Calculated properties

bulk ZnTe (F-43m) in which 1.56% of the zinc sites are occupied by aluminum (impurity density 2.8×10²⁰ cm⁻³) (non-SOC calculation, ordered array of charge-neutral dopants, undoped r2SCAN+rVV10 cell parameters) was studied in TASK on r²SCAN geometries (remark: the same calculation in HSE06 missed its lab check), where its calculated doping-induced band gap change between the host-like band edges equals -0.016 eV.
Within DFT-r2SCAN, an O atom (bonded to 1 Ga and 2 Zn; 3.52 Å from the defect) at interstitial H (charge -1; as H on metal; nearest metals Zn at 1.6 Å, Ga at 1.8 Å, Ga at 2.9 Å, Zn at 3.1 Å and Zn at 3.2 Å) in amorphous gallium-zinc oxide (2:1 Ga:Zn) (remark: such values missed their lab check; a learned potential made the glass; usually not the lowest form at this charge) is found to have an electric quadrupole coupling constant C_Q of the O-17 nucleus of 4.46 MHz and an EFG asymmetry parameter η of 0.80.
Within HSE06 on r²SCAN geometries, an O atom (bonded to 4 In at 2.12 to 2.25 Å) in amorphous In-Ga-Zn oxide (In:Ga:Zn = 3:1:1) (defect-free, quenched sample 8) (remark: such values missed their lab check; a learned potential made the glass; the sign means little, as η is near 1) is found to have an electric quadrupole coupling constant C_Q of the O-17 nucleus of -3.49 MHz.
Within r²SCAN ΔSCF, an O atom (bonded to 1 Si at 1.72 Å and 2 Al at 1.84 Å; bonded to the added Si; 3.9 Å into the amorphous Al2O3 from the electrode's outer plane) at Si on Al's site (2.9 Å into the amorphous Al2O3 from the electrode's outer plane) in a stack of amorphous Al₂O₃ layer between (001)-oriented TaN electrodes with an additional 4.8 oxygen atoms per square nanometre (remark: atoms' shifts narrowly missed their lab check; one small model of the interface; the stack has a lower, rebuilt form) is found to have an O 1s BE shift vs. the same atom without the defect of 0.91 eV.
Within rev-vdW-DF2, SiH4 adsorbed on Si-terminated IrSi(011) (axes b < a < c) precovered with 5.7 F per nm² (1.57 nm² cell) (remark: this method missed its lab check on clean surfaces; the surface itself rearranges; an adsorbed state may be short-lived; it may split as it lands; the layer has a lower arrangement that the search missed) is found to have a surface binding energy of the adsorbate, E_b (negative if bound) of -0.53 eV.
Within LAK on r²SCAN geometries, an In atom (bonded to 6 O and 1 H; to 6 O without the defect; 2.43 Å from the defect) at interstitial H (charge -1; as H on metal; nearest metals In at 2.0 Å, In at 2.1 Å, In at 2.1 Å, In at 2.4 Å and In at 4.0 Å) in amorphous indium-gallium oxide (3:1 In:Ga) (remark: such values missed their lab check, which had only other elements; a learned potential made the glass; usually not the lowest form at this charge) is found to have a C_Q (e²qQ/h) of ¹¹⁵In of -206 MHz.
Within DFT-HSE06, a substitutional Ge atom next to a Cu interstitial in Si (spin-polarized, total moment 0 μB at charge state +1 and 1 μB at charge state 0) (remark: depends on the cell's size; such energies were too low in their lab check) is found to have a vertical emission energy for radiative capture of an electron by the defect in charge state +1 of 0.08 eV, a vertical absorption energy for exciting an electron from the defect at charge 0 to the conduction band of 0.10 eV, a vertical PL energy, valence band hole captured by the defect at q = 0 of 1.04 eV and a vertical excitation energy from the VBM to the defect level, initial charge state +1 of 1.06 eV.
Within optB88-vdW//rev-vdW-DF2, the dissociation step *CCHCHCHC → *CHCHC + *CHC on the (100) facet of Ir (remark: the same calculation in rev-vdW-DF2 missed its lab check) is found to have a transition-state energy relative to the adsorbed reactant of 1.20 eV.
Within HSE06 on r²SCAN geometries, an O atom (bonded to 3 In and 1 Zn; 3.48 Å from the defect) at interstitial H (charge -1; as a hydroxyl; nearest metals Zn at 2.4 Å, Zn at 2.4 Å, Zn at 2.5 Å, In at 2.5 Å and In at 3.1 Å) in amorphous indium-zinc oxide (5:1 In:Zn) (remark: such values missed their lab check; a learned potential made the glass; metals trap two of the electrons, and in HSE06 such forms are almost never as stable as charge +1; includes a lasting rearrangement of the glass) is found to have an electric quadrupole coupling constant C_Q of the O-17 nucleus of 2.51 MHz.
The recoil ejection of AlF from the surface of F/Al(111) at a coverage of 10.9 atoms/nm² (AlF kicked as a unit along the outward surface normal, shared ligands included, bound by 6 Al-Al and 1 F-Al bonds, Al 4.28 Å below the topmost atom, 0.83 nm² supercell, T = 0 K, one 4.375 eV recoil trajectory) was studied in r²SCAN molecular dynamics, where its attractive force drawing AlF back to the surface after 220.71 fs equals 0.13 eV/Å, its attractive force drawing AlF back to the surface after 282.82 fs equals 0.06 eV/Å, its attractive force drawing AlF back to the surface after 351.47 fs equals 0.02 eV/Å and its attractive force drawing AlF back to the surface after 429.93 fs equals -0.01 eV/Å.
Within RPBE//rev-vdW-DF2, the elementary step Cu(acac)2* → Cu(acac)* + acac* on Al-terminated θ-CuAl₂(001) with 3.8 CH₃ nm⁻² preadsorbed (1.83 nm² cell, acac: acetylacetonate) (remark: the surface itself rearranges; the search may have missed a lower arrangement of the layer; the clean surface's value is doubtful) is found to have a ΔΔE_TS (covered − clean, each vs. gas phase) of 1.11 eV.
Within G0W0@ωB97X-D3(BJ)//ωB97X-D3(BJ), gaseous BClI (name: chloroiodoboron) (remark: not checked against measurements) is found to have a binding energy of occupied level 7 counted down from the HOMO, degenerate levels counted once of 14.0 eV, a binding energy of occupied level 8 counted down from the HOMO, degenerate levels counted once of 16.6 eV, a binding energy of occupied level 9 counted down from the HOMO, degenerate levels counted once of 17.0 eV, a binding energy of occupied level 10 counted down from the HOMO, degenerate levels counted once of 22.0 eV and a binding energy of occupied level 11 counted down from the HOMO, degenerate levels counted once of 26.6 eV.
An F atom (bonded to Hf of the surface) of reacted ClF3 (split into ClF (with no bond to the surface) and 2 × F (on Hf)) on amorphous HfO2 with 6.7 OH per nm² (coverage 0.84 per nm²) was studied in HSE06 ΔSCF on r²SCAN+rVV10 geometries (remark: not checked against measurements; one small patch, and a learned potential made the glass; other products may be lower), where its F 1s BE shift from the 3-atom average of F bonded to Cl in gas-phase ClF₃ equals -5.03 eV.
a complex of a Si vacancy and 3 added H near the a-SiO₂/a-InGaZnO₄ interface (d_int = 1.8 Å (in a-SiO₂, from interface #1)) was studied in DFT-HSE06 (remark: one site in one model; this method missed its lab check), where its isotropic 17O hyperfine parameter at the most spin-polarized atom in charge state +3 equals -40.7 MHz.
bulk BP (F-43m) in which 1.56% of the boron sites are occupied by carbon (impurity density 6.7×10²⁰ cm⁻³) (neutral dopants in a periodic supercell, undoped r2SCAN lattice parameters, without SOC) was studied in LAK on r²SCAN geometries (remark: not checked against measurements), where its height of the Fermi level above the conduction band bottom for rigid-band doping of the pure crystal to the same free-electron density equals 0.188 eV and its Fermi-level density of states N(E_F) for the same number of electrons in rigid host bands equals 5.4e+21 per eV per cm³.
The reaction As-Se + NH3 → As-NH2 + H-Se of one molecule with one As-Se bond in amorphous As2Se3 (at one 2.5 Å bond picked as typical, with the attacked As bonded to 3 Se, and the leaving Se to 2 As at an angle of 88° to the bond, with the molecule beside it, before it reacts) was studied in r²SCAN+rVV10 (remark: a learned potential made the glass), where its Bader atomic charge Q of the attacked arsenic centre equals 0.83 e, its Bader charge on the leaving Se atom equals -0.40 e, its net atomic charge of the molecule's N from Bader analysis equals -1.26 e and its Bader charge of the transferred hydrogen equals 0.49 e.